Computed values

compound, symmetry, system, theory, remark, result
Sn2AuAg2, P3m1, on the lattice of Pd2AuSn2, HSE06, -, density of states within about 0.2 eV of the Fermi energy 0.295 states/eV per atom
VSnGe2, Pmc2_1, -, PBEsol+SOC, doubtful, density of states within about 0.2 eV of the Fermi energy 0.737 states/eV per atom
PbZr, Cmcm, -, WC, -, density of states within about 0.2 eV of the Fermi energy 0.587 states/eV per atom
GaAgZnCa, F-43m, -, r2SCAN, -, density of states within about 0.2 eV of the Fermi energy 0.380 states/eV per atom; average Fermi velocity 7.969 10⁵ m/s; polarization-averaged intraband plasma energy 5.786 eV; ρ0λ averaged over transport directions 12.74 10⁻¹⁶ Ω m²
W6GeSi2, P-62m, on the lattice of Ti6GeSi2, HSE06, -, density of states within about 0.2 eV of the Fermi energy 0.417 states/eV per atom
BiBa, C2/m, -, LDA, -, density of states within about 0.2 eV of the Fermi energy 0.358 states/eV per atom; average Fermi velocity 3.361 10⁵ m/s
Sr3N2, P-3m1, -, r2SCAN+D3(BJ), -, density of states within about 0.2 eV of the Fermi energy 0.840 states/eV per atom
InCu2Rh, P4/mmm, +2.4% uniaxial strain along [001], HSE06, -, density of states within about 0.2 eV of the Fermi energy 0.182 states/eV per atom; average Fermi velocity 8.085 10⁵ m/s; elastic strain energy 3.334 meV/atom; tension-positive uniaxial stress 3.369 GPa
MnGa, Cmcm, -, PBEsol+SOC, -, density of states within about 0.2 eV of the Fermi energy 0.719 states/eV per atom; maximum site-projected spin moment 2.953 μ_B; maximum absolute m_orb over all atomic sites 0.012 μ_B
CuZrMg2, I4/mmm, -, BLYP, -, density of states within about 0.2 eV of the Fermi energy 0.533 states/eV per atom
SnTa3, Cmcm, -, r2SCAN, -, density of states within about 0.2 eV of the Fermi energy 0.741 states/eV per atom
YAg2Sr, Fm-3m, -, PBEsol, -, density of states within about 0.2 eV of the Fermi energy 0.748 states/eV per atom; average Fermi velocity 5.295 10⁵ m/s; G_Hill 21.67 GPa; Young's modulus (Voigt–Reuss–Hill average) 57.19 GPa; elastic modulus C11 77.63 GPa; elastic modulus C12 40.32 GPa
CuRuTi, I4mm, -, optB88-vdW, -, density of states within about 0.2 eV of the Fermi energy 0.927 states/eV per atom; average Fermi velocity 2.363 10⁵ m/s
Zn2RuZr2, I4/mmm, -, optB88-vdW, -, density of states within about 0.2 eV of the Fermi energy 0.818 states/eV per atom
Pt5Mg, Cmmm, -, PBEsol, -, density of states within about 0.2 eV of the Fermi energy 0.800 states/eV per atom
Ag2RuSc3, P4/mmm, -, vdW-DF3-opt2, -, density of states within about 0.2 eV of the Fermi energy 0.693 states/eV per atom